DFT results

1. ceria (CeO2), Li_i: r2SCAN (remark: this charge state isn't settled) nearest-neighbour distance dNN of Li (neighbour: O), charge 0 2.30 Å
2. HfO2 in Pca21, interstitial Li: DD-RSH-CAM nearest-neighbour distance dNN of Li (neighbour: O), charge +1 1.76 Å
3. monoclinic Ga2O3, Li_Ga, 4i Wyckoff site, 4 O neighbours, mean distance 1.85 Å: DD-RSH-CAM (remark: this charge state isn't settled) nearest-neighbour distance dNN of Li (neighbour: O), charge 0 1.86 Å, Δr(Li) from the lattice site, q = 0 0.18 Å, nearest-neighbour distance dNN of Li (neighbour: O), charge -1 1.85 Å, Δr(Li) from the lattice site, q = -1 0.18 Å, nearest-neighbour distance dNN of Li (neighbour: O), charge -2 1.88 Å, Δr(Li) from the lattice site, q = -2 0.03 Å